Simulation summary

Rb₂CaMgSb₂ (I4mm) was studied in DFT-r2SCAN, where its computed band-gap energy equals 1.75 eV.
PbMg₅Se₄Te₂ (P3m1) was studied in SG4 (remark: doubtful), where its harmonic mean of the directional hole effective masses equals 0.518 m_0.
CaBiO₃ (R-3) was studied in r2SCAN+D3(BJ), where its energy at which optical absorption first reaches 10 per micrometre equals 1.472 eV, its optical reflectance for 589 nm light equals 18.98 %, its RI at 589 nm equals 1.563, its k at 589 nm equals 1.071, its RI at 193 nm equals 2.085 and its k at 193 nm equals 1.365.
Within BEEF-vdW, LaOsAl₄ (Pmma) ((010)-plane biaxial strain: +2.4%, cell clamped out of plane) is found to have a computed band-gap energy of 0.00 eV.